Computed values

crystal  symmetry  method  result
KAgZnSe2  Cmme, #67  r2SCAN+rVV10  volume 26.1 Å³/atom
Co(ClO4)2  R-3  r2SCAN+rVV10  gap slope with pressure 1.1 meV/GPa; theoretical gap slope with log volume -0.03 eV; theoretical least direct gap slope with log volume 0.18 eV; log moment slope with log volume 0.00; hydrostatic bulk modulus 23.4 GPa